Compound, Symmetry, Theory, Result
Sc2NiP2, P63/mmc, DFT (r2SCAN), compression modulus 126 GPa
tetragonal Ge4La2PdZn3, P-4m2, DFT (r2SCAN), first-neighbor distance r(Zn–Ge) 2.45 angstrom; first-neighbor distance r(Pd–Ge) 2.57 angstrom; first-neighbor distance r(La–Ge) 3.29 angstrom
trigonal Au2BaGa2Mg, P-3m1, DFT (r2SCAN), plasma frequency 5.04 eV; root-mean-square Fermi velocity 7.73 ×10⁵ m/s; product of resistivity and mean free path 16.4 ×10⁻¹⁶ Ω m²; lowest free-carrier plasma energy 1.04 eV; plasma frequency along the direction where it is highest 6.13 eV; ρλ product along the best axis 11.2 ×10⁻¹⁶ Ω m²
La3Cu4Si4, Immm, DFT (r2SCAN), avg. Bader vol. (La) 20.9 Å³; avg. Bader vol. (Cu) 15.3 Å³; avg. Bader vol. (Si) 21.6 Å³